DFT results

formula & theory & remark & result \\
\hline
CdS/CdS0.8125Se0.0625Te0.125 on InP(001) & HSE06 + SOC & - & conduction band lineup (CdS0.8125Se0.0625Te0.125 measured from CdS) -0.008 eV; valence band lineup (CdS measured from CdS0.8125Se0.0625Te0.125) -0.476 eV; computed Eg(CdS) 2.092 eV; computed Eg(CdS0.8125Se0.0625Te0.125) 1.607 eV \\
InAs/Al0.625Ga0.375As0.125Sb0.875 interface grown on InAs(001) & HSE06 + SOC & - & conduction band lineup (Al0.625Ga0.375As0.125Sb0.875 measured from InAs) 1.343 eV; valence band lineup (InAs measured from Al0.625Ga0.375As0.125Sb0.875) -0.298 eV; computed Eg(InAs) 0.300 eV; computed Eg(Al0.625Ga0.375As0.125Sb0.875) 1.345 eV \\
InP/In0.6875Ga0.3125As0.6875P0.3125 interface grown on InP(110) & HSE06 + SOC & - & conduction band lineup (In0.6875Ga0.3125As0.6875P0.3125 measured from InP) -0.254 eV; valence band lineup (InP measured from In0.6875Ga0.3125As0.6875P0.3125) -0.337 eV; computed Eg(InP) 1.384 eV; computed Eg(In0.6875Ga0.3125As0.6875P0.3125) 0.794 eV \\
β-AlIn0.25Ga0.75O3/β-AlGaO3 on β-AlGaO3(001) & a dielectric-dependent hybrid + SOC & - & conduction band lineup (β-AlGaO3 measured from β-AlIn0.25Ga0.75O3) 0.490 eV; computed Eg(β-AlIn0.25Ga0.75O3) 5.842 eV; computed Eg(β-AlGaO3) 6.349 eV \\
KNbO3/K0.5Ag0.5Ta0.25Sb0.75O3 on K0.5Ag0.5Ta0.25Sb0.75O3(001) & a dielectric-dependent hybrid + SOC & this method failed a lab check: barrier for electrons & conduction band lineup (K0.5Ag0.5Ta0.25Sb0.75O3 measured from KNbO3) -0.087 eV \\
In0.4375Ga0.5625As0.3125P0.6875/In0.4375Al0.25Ga0.3125As0.125P0.875 interface grown on GaAs(001) & HSE06 + SOC & - & conduction band lineup (In0.4375Al0.25Ga0.3125As0.125P0.875 measured from In0.4375Ga0.5625As0.3125P0.6875) 0.248 eV; valence band lineup (In0.4375Ga0.5625As0.3125P0.6875 measured from In0.4375Al0.25Ga0.3125As0.125P0.875) 0.294 eV; computed Eg(In0.4375Ga0.5625As0.3125P0.6875) 1.565 eV; computed Eg(In0.4375Al0.25Ga0.3125As0.125P0.875) 2.107 eV \\
InAs0.125P0.875/In0.8125Al0.1875As on InP(001) & HSE06 + SOC & - & conduction band lineup (In0.8125Al0.1875As measured from InAs0.125P0.875) -0.142 eV; valence band lineup (InAs0.125P0.875 measured from In0.8125Al0.1875As) -0.341 eV; computed Eg(InAs0.125P0.875) 1.234 eV; computed Eg(In0.8125Al0.1875As) 0.751 eV \\
In0.3125Al0.6875P/Al0.1875Ga0.8125P interface grown on AlP(001) & HSE06 + SOC & - & conduction band lineup (Al0.1875Ga0.8125P measured from In0.3125Al0.6875P) 0.324 eV; valence band lineup (In0.3125Al0.6875P measured from Al0.1875Ga0.8125P) -0.148 eV; computed Eg(In0.3125Al0.6875P) 2.031 eV; computed Eg(Al0.1875Ga0.8125P) 2.207 eV \\